First-principles data

3C-SiC (F-43m) with As on 0.926% of the Si sites (4.5×10²⁰ cm⁻³), periodic array of neutral dopants, at the undoped r2SCAN lattice, no spin-orbit coupling
functional: r2SCAN meta-GGA
remark: the same calculation in HSE06 missed its lab check
calculated change in E_g with doping (host-like valence edge to host-like conduction edge): -0.009 eV

Si₃Ge:N (P-4m2, 12.5% of Ge sites, [N] = 1.5×10²¹ cm⁻³), ordered alloy, periodic array of neutral dopants, at the undoped r2SCAN lattice, site symmetry m, no spin-orbit coupling
functional: LAK on r2SCAN geometries
remark: not checked against measurements; another form is close in energy, and other methods may prefer it; other states lie between the host-like edges
calculated change in E_g with doping (host-like valence edge to host-like conduction edge): -0.034 eV

InGaZnO4 (R3m) with S on 6.25% of the O sites (3.1×10²¹ cm⁻³), crystal with Ga and Zn in separate layers, periodic array of neutral dopants, site beside 1 Ga and 3 Zn, at the undoped r2SCAN lattice, site symmetry 3m, no spin-orbit coupling
functional: TASK on r2SCAN geometries
remark: the same calculation in HSE06 missed its lab check; another form is close in energy, and other methods may prefer it
calculated change in E_g with doping (host-like valence edge to host-like conduction edge): -0.210 eV

Cd-substituted InAs (F-43m, 1.56% Cd occupancy on the In site, 2.8×10²⁰ cm⁻³), periodic impurity array (q = 0), undoped r2SCAN+rVV10 latt. params., w/o SOC
functional: TASK on r2SCAN geometries
remark: the same calculation in HSE06 missed its lab check
calculated change in E_g with doping (host-like valence edge to host-like conduction edge): -0.011 eV

crystalline InAs (F-43m) containing 6.25 Tl_In impurities per hundred In sites (1.1×10²¹ cm⁻³), periodic impurity array (q = 0), undoped r2SCAN+rVV10 latt. params., w/o SOC
functional: r2SCAN meta-GGA
remark: the same calculation in HSE06 missed its lab check
calculated change in E_g with doping (host-like valence edge to host-like conduction edge): -0.100 eV

Ge (Fd-3m) with P on 1.85% of the Ge sites (8.1×10²⁰ cm⁻³), periodic array of neutral dopants, at the undoped r2SCAN lattice, no spin-orbit coupling, conduction band edge taken at L
functional: TASK on r2SCAN geometries
remark: the same calculation in HSE06 missed its lab check; the band edge that is followed isn't the host's outermost in this method
calculated change in E_g with doping (host-like valence edge to host-like conduction edge): -0.081 eV

4H-SiC (P63mc) with Te on 1.56% of the Si sites (7.6×10²⁰ cm⁻³), periodic array of neutral dopants, site beside 4 C (hexagonal), at the undoped r2SCAN lattice, site symmetry 3m, no spin-orbit coupling
functional: TASK on r2SCAN geometries
remark: not checked against measurements; another form is close in energy, and other methods may prefer it; other states lie between the host-like edges
calculated change in E_g with doping (host-like valence edge to host-like conduction edge): 0.017 eV

N-substituted SiGe (F-43m, 3.12% N occupancy on the Si site, 7.3×10²⁰ cm⁻³), ordered alloy supercell, periodic charge-neutral doping, pristine r2SCAN lattice constants, SOC not included
functional: r2SCAN meta-GGA
remark: not checked against measurements
calculated change in E_g with doping (host-like valence edge to host-like conduction edge): 0.090 eV

F-substituted ZnO (P63mc, O-site dopant fraction 6.25%, dopant concentration 2.6×10²¹ cm⁻³), periodically repeated neutral dopants, lattice constants fixed at the undoped r2SCAN values, no SOC
functional: HSE06 on r2SCAN geometries
remark: this method missed its lab check
calculated change in E_g with doping (host-like valence edge to host-like conduction edge): -0.387 eV

GaN (P63mc) with Si on 1.39% of the Ga sites (6.1×10²⁰ cm⁻³), periodic array of neutral dopants, at the undoped r2SCAN lattice, no spin-orbit coupling
functional: r2SCAN meta-GGA
remark: the same calculation in HSE06 missed its lab check
calculated change in E_g with doping (host-like valence edge to host-like conduction edge): -0.001 eV

Zr-substituted R3m InGaZnO₄ (Zn-site fraction 6.25%, dopant density 7.7×10²⁰ cm⁻³), crystal with separate Ga and Zn layers, neutral dopants in a periodic supercell, undoped r2SCAN lattice parameters, without SOC
functional: r2SCAN meta-GGA
remark: the same calculation in HSE06 missed its lab check
calculated change in E_g with doping (host-like valence edge to host-like conduction edge): 0.050 eV

Si-substituted R3m InGaZnO₄ (In-site fraction 4%, dopant density 4.9×10²⁰ cm⁻³), crystal with separate Ga and Zn layers, neutral dopants in a periodic supercell, undoped r2SCAN lattice parameters, without SOC
functional: r2SCAN meta-GGA
remark: the same calculation in HSE06 missed its lab check
calculated change in E_g with doping (host-like valence edge to host-like conduction edge): -0.049 eV

Ia-3 In₂O₃ with 9.5×10²⁰ Tl atoms/cm³ occupying 3.12% of the In positions, uncharged dopants in a regular array, each next to 6 oxygen atoms, r2SCAN lattice as before doping, point symmetry 2 at the dopant, SOC ignored
functional: LAK on r2SCAN geometries
remark: the same calculation in HSE06 missed its lab check; another form is close in energy, and other methods may prefer it; other states lie between the host-like edges
calculated change in E_g with doping (host-like valence edge to host-like conduction edge): -0.082 eV

2H-WSe2 (P63/mmc) with P on 1.56% of the Se sites (5.0×10²⁰ cm⁻³), bulk layered crystal, periodic array of neutral dopants, at the undoped r2SCAN+rVV10 lattice, no spin-orbit coupling
functional: TASK on r2SCAN+rVV10 geometries
remark: the same calculation in HSE06 missed its lab check
calculated change in E_g with doping (host-like valence edge to host-like conduction edge): -0.071 eV

Si-substituted GaAs (F-43m, 3.12% Si occupancy on the Ga site, 6.9×10²⁰ cm⁻³), periodically repeated neutral dopants, lattice constants fixed at the undoped r2SCAN values, no SOC
functional: HSE06 on r2SCAN geometries
remark: this method missed its lab check
calculated change in E_g with doping (host-like valence edge to host-like conduction edge): -0.077 eV

ZnO (P63mc) with Ga on 6.25% of the Zn sites (2.6×10²¹ cm⁻³), periodic array of neutral dopants, at the undoped r2SCAN lattice, no spin-orbit coupling
functional: r2SCAN meta-GGA
remark: the same calculation in HSE06 missed its lab check
calculated change in E_g with doping (host-like valence edge to host-like conduction edge): -0.187 eV

Te-substituted InAs (F-43m, 3.7% Te occupancy on the As site, 6.6×10²⁰ cm⁻³), periodic impurity array (q = 0), undoped r2SCAN+rVV10 latt. params., w/o SOC
functional: HSE06 on r2SCAN geometries
remark: this method missed its lab check
calculated change in E_g with doping (host-like valence edge to host-like conduction edge): 0.012 eV

β-Ga2O3 (C2/m) with H on 5.56% of the O sites (3.2×10²¹ cm⁻³), periodic array of neutral dopants, site beside 3 Ga (1 of them tetrahedral), at the undoped r2SCAN lattice, site symmetry m, no spin-orbit coupling
functional: TASK on r2SCAN geometries
remark: not checked against measurements; another form is close in energy, and other methods may prefer it; its carriers are neither clearly free nor bound
calculated change in E_g with doping (host-like valence edge to host-like conduction edge): 0.448 eV

crystalline GaAs (F-43m) containing 6.25 Cd_Ga impurities per hundred Ga sites (1.4×10²¹ cm⁻³), periodically repeated neutral dopants, lattice constants fixed at the undoped r2SCAN values, no SOC
functional: r2SCAN meta-GGA
remark: the same calculation in HSE06 missed its lab check
calculated change in E_g with doping (host-like valence edge to host-like conduction edge): -0.040 eV

Sb-substituted SiGe (F-43m, 3.7% Sb occupancy on the Ge site, 8.7×10²⁰ cm⁻³), ordered alloy supercell, periodic charge-neutral doping, pristine r2SCAN lattice constants, SOC not included
functional: HSE06 on r2SCAN geometries
remark: this method missed its lab check
calculated change in E_g with doping (host-like valence edge to host-like conduction edge): -0.039 eV

Cd-substituted InP (F-43m, 3.7% Cd occupancy on the In site, 7.3×10²⁰ cm⁻³), periodic impurity array (q = 0), undoped r2SCAN+rVV10 latt. params., w/o SOC
functional: r2SCAN meta-GGA
remark: the same calculation in HSE06 missed its lab check
calculated change in E_g with doping (host-like valence edge to host-like conduction edge): -0.035 eV

Ia-3 In₂O₃ with 9.5×10²⁰ Lu atoms/cm³ occupying 3.12% of the In positions, uncharged dopants in a regular array, each next to 6 oxygen atoms, r2SCAN lattice as before doping, point symmetry 2 at the dopant, SOC ignored
functional: r2SCAN meta-GGA
remark: the same calculation in HSE06 missed its lab check; another form is close in energy, and other methods may prefer it
calculated change in E_g with doping (host-like valence edge to host-like conduction edge): 0.095 eV

Tl-substituted InAs (F-43m, 3.12% Tl occupancy on the In site, 5.6×10²⁰ cm⁻³), periodic impurity array (q = 0), undoped r2SCAN+rVV10 latt. params., w/o SOC
functional: r2SCAN meta-GGA
remark: the same calculation in HSE06 missed its lab check
calculated change in E_g with doping (host-like valence edge to host-like conduction edge): -0.052 eV

Ga-doped 3C-SiC (F-43m) with 6.25% of the Si sites substituted (3.0×10²¹ cm⁻³), periodically repeated neutral dopants, lattice constants fixed at the undoped r2SCAN values, no SOC
functional: r2SCAN meta-GGA
remark: the same calculation in HSE06 missed its lab check
calculated change in E_g with doping (host-like valence edge to host-like conduction edge): 0.011 eV